Compound, System, Theory, Remark, Result
"Si-substituted Pca2₁ ZrO₂, 6.25% of cation sites", "ε = -3% (biaxial), (001) film, Zr₃₀Si₂O₆₄ SQS supercell, uniform P reversal along the tetragonal-mediated path", r²SCAN+rVV10, the tetragonal structure is distorted, volume per cation site (at the transition state) 32.57 Å³; calculated band gap (at the transition state) 4.20 eV
Sc-doped wurtzite GaN with Sc on 41.7% of cation sites, "(0001) film with ε_xx = ε_yy = -1% in the film plane, one Ga₂₈Sc₂₀N₄₈ SQS supercell, all dipoles reversed together via the layered hexagonal structure", r²SCAN+rVV10, -, volume per cation site (at the transition state) 22.87 Å³; c/a ratio (at the transition state) 1.470; calculated band gap (at the transition state) 2.33 eV
"Sn-substituted Pca2₁ HfO₂, 12.5% of cation sites", "stress-free, single Hf₂₈Sn₄O₆₄ special quasirandom structure, lowest-barrier path found without constraints for polarization reversal in 32 formula units", r²SCAN+rVV10, the saddle is unconfirmed, volume per cation site (at the transition state) 35.01 Å³; calculated band gap (at the transition state) 4.90 eV
"ZrO₂:Gd (Pca2₁, 6.25% cation-site substitution, 1.56% of O sites vacant for charge balance)", "stress-free, one SQS (Zr₃₀Gd₂O₆₃), homogeneous switching, polar layers become spacers and spacers become polar", r²SCAN+rVV10, 4f levels left out, volume per cation site (at the transition state) 34.35 Å³; calculated band gap (at the transition state) 4.33 eV